1. ZrN (space group Fm-3m, no. 225), vacancy-mediated migration of Os, replacing nitrogen, with a nitrogen-site vacancy as its partner: r2SCAN (remark: not checked against measurements; activation energies built on it missed their lab check) migration energy for three-dimensional diffusion 3.25 eV, E_saddle,max (solute hops) − E_min (solute–vacancy pair) 2.06 eV
2. Ga at the bcc Mo Σ19 (116)[1-10] symmetric tilt boundary, solute coverage of one atom per 0.61 nm²: PBEsol (remark: the same calculation in r2SCAN missed its lab check) segregation energy at the most stable site, relative to a substitutional site in bulk Mo (negative = favorable segregation) -0.98 eV
3. an extra O atom in amorphous Ti60Ni40, mean over cells, no tunneling: RPBE + harmonic transition-state theory on rescaled r2SCAN geometries and vibrations (remark: not checked against measurements; for H in metallic glasses such barriers are mostly above the measured ones; a learned potential made the glass; may be off by several orders of magnitude) base-10 logarithm of the diffusivity in m²/s at 25 °C -39.4, base-10 logarithm of the diffusivity in m²/s at 100 °C -32.8, base-10 logarithm of the diffusivity in m²/s at 400 °C -21.1
4. bare NiSi(010), in the setting Pnma, whose b is the shortest axis, O atom (bonded to C and Si, and to Si of the surface) of intact adsorbed Si(OEt)4, coverage 0.44 per nm²: RPBE ΔSCF on r2SCAN+rVV10 geometries (remark: its lab check passed, but had no case like this; the thin slab distorts; the surface is metastable, as it has a lower form) BE(O 1s) relative to the Fermi edge with single-line experimental calibration 533.89 eV
5. amorphous Ga-Zn mixed oxide with a molar Ga-to-Zn ratio of 5:1, Zn atom (bonded to 4 O; 3.08 Å from the defect) at an O vacancy (charge 0; the missing O was bonded to 3 Ga; nearest metals Ga at 1.4 Å, Ga at 1.6 Å, Ga at 2.0 Å, Ga at 2.8 Å and Zn at 3.1 Å): r2SCAN (remark: such values missed their lab check; a learned potential made the glass) ⁶⁷Zn quadrupole coupling constant (C_Q) -25.8 MHz, η_Q 0.56
6. the reaction HCOOH* → COOH* + H* on Ir(211) precovered with 1.6 (Cp) per nm², 1.82 nm² cell: harmonic transition-state theory on r2SCAN+rVV10//rev-vdW-DF2 (remark: the same calculation in rev-vdW-DF2 missed its lab check on clean surfaces' barriers) decadic logarithm of the forward rate coefficient in s⁻¹ at 200 °C 11.7, decadic logarithm of the forward rate coefficient in s⁻¹ at 300 °C 11.9, decadic logarithm of the forward rate coefficient in s⁻¹ at 400 °C 12.0, log10 of the reverse rate coefficient in s⁻¹ per surface site at 300 °C, for unit coverages of the reacting species 0.4
7. wurtzite GaN, complex formed by a F dopant on a N site and a P dopant on a N site (F_N–P_N), charge +1, spin 1/2, about C1 symmetry, nucleus: Ga with 2 N at 1.92 Å and 1 P at 2.23 Å, with the most spin: HSE06 (remark: this charge is never the stable one; the isotropic part lacks core polarization) isotropic hyperfine parameter a(⁶⁹Ga) 1272 MHz, ⁶⁹Ga anisotropic hyperfine parameter b (A∥ = a + 2b) 83.1 MHz
8. the product complex of the gas-phase ligand exchange BCl2CH3 + Al(CH3)3 → BCl(CH3)2 + Al(CH3)2Cl, singlet: ωB97M-V//ωB97X-D3(BJ) (remark: not checked against measurements) relative enthalpy at 298 K (vs. separated reactants) -151.7 kJ mol⁻¹
9. In-Ga-Zn oxide (amorphous, 1:3:2 metal atomic ratio), Ga atom (neighbours O at 1.81, 1.82 and 1.86 Å; H at 1.67 Å; nearest metal Zn at 2.85 Å; 1.67 Å from the defect) at an O vacancy holding one H (charge +1; as H on metal; the missing O was bonded to 2 Ga and 1 Zn; nearest metals Ga at 1.8 Å, Ga at 1.9 Å, Zn at 2.2 Å, Ga at 2.9 Å and Zn at 3.4 Å): HSE06 on r2SCAN geometries (remark: such values missed their lab check; a learned potential made the glass; the sign means little, as η is near 1) quadrupole interaction constant C_Q of the ⁷¹Ga nucleus -13.1 MHz, η_Q 1
10. antipolar o-ZrO2 (001) film (Pbca, freestanding, 6 cation layers thick), indexed using lattice constants 10.1 × 5.3 × 5.1 Å, uncoated, 1 V_O and 2 Zr-site Gd per lateral cell of 53 Å², dopants confined to the outermost cation plane: LDA on r2SCAN+rVV10 geometries (remark: not checked against measurements; includes a lasting rearrangement of the host) dopant solution energy (bixbyite Gd2O3 consumed, monoclinic ZrO2 formed) -0.353 eV per Gd, vacuum-level offset of the doped film minus that of the undoped film (dopant-side face relative to the opposite face) -0.07 eV
11. α-cristobalite SiO2(101) with 4.9 single silanols per nm², reaction O-AlEt(OH)* + H2O → O-Al(OH)2* + C2H6 (co-reactant's ligand exchange; following O-H* + AlEt3 → O-AlEt2* + C2H6 and then O-AlEt2* + H2O → O-AlEt(OH)* + C2H6; the grafted Al is bonded to one O and one OH of the surface), 1.63 nm² cell: HSE06-D3(BJ)//r2SCAN+rVV10 with a ωB97M-V cluster correction (remark: r2SCAN+rVV10 missed its lab check on barriers) barrier height ΔE‡ referenced to the adsorbed reactant state 1.53 eV, TS energy relative to isolated reactants 0.47 eV, reverse activation barrier E_a,r with respect to the adsorbed products 2.28 eV
12. fluorine interstitial in the subsurface region of Ru(10-10), F: 1.4 at./nm², strongest-binding site ≤ 2.15 Å deep: RPBE on rescaled rev-vdW-DF2 geometries (remark: the same calculation in rev-vdW-DF2 missed its lab check on pure metals; a host atom moved far off its site) fluorine incorporation energy for μ_F = E(HF) − ½ E(H2) (gas-phase references, negative if exothermic) 4.70 eV, ΔE relative to on-surface F 5.10 eV
13. 4H-SiC, complex formed by an As dopant on a Si site and a F dopant on a C site (As_Si–F_C), 4H polytype, charge +1, spin 1/2, on the hexagonal site of Si and the quasi-cubic site of C, about C1 symmetry, nucleus: F with 2 Si at 1.77 Å, part of the defect, 2.59 Å from the atom with the most spin: PBEsol on HSE06 geometries (remark: in a test radical the isotropic part was over 25% off the all-electron value) Fermi contact hyperfine constant for ¹⁹F 392 MHz, anisotropic hf coupling A_aniso of ¹⁹F (A∥ = A_iso + 2A_aniso) 30.0 MHz
14. Ga vacancy near the Al2O3/In0.5Ga0.5As(001) (As-terminated) interface, depth 5.4 Å in In0.5Ga0.5As from interface 2, the lower (001) In0.5Ga0.5As face, As-terminated, in contact with Al2O3, bonded to 4 As: HSE06 (remark: one site in one model; a metastable level; the defect moves or rebonds away from this site; includes a wider rearrangement of the stack; this method missed its lab check) vertical charge transition level above the In0.5Ga0.5As VBM (charge 0 → -1) 0.53 eV, relaxation energy after the vertical transition from charge 0 to -1 0.26 eV, ΔQ (0/-1) 3.9 amu^½ Å
15. single W adatom on Al(111) with Sn in a quarter of its top layer: r2SCAN+rVV10 (remark: this method missed its lab check on metal adatoms; the added element's arrangement is assumed; one such structure, met by chance) adsorption energy from the free atom, once it has entered or rearranged the surface -7.804 eV
16. Ge(100)-(2×1), with one Br on each dimer atom, etch step (*Ge)2(*GeBr)GeBr + F2(g) → (*Ge)2GeBrF + *GeBrF (F2 breaking the Ge-Ge dimer bond), 1.28 nm² cell: r2SCAN+rVV10 outward dipole difference per cell, μ_final − μ_initial, between the surfaces after and before the step, with any gaseous product desorbed -0.04 e Å